Calculations on the cubic BAs (110) surface (F-43m) (5.1-Å-thick slab) with LDA (remark: doubtful: it includes the strain energy of another functional's geometry) yield a surface energy of 1.85 J/m².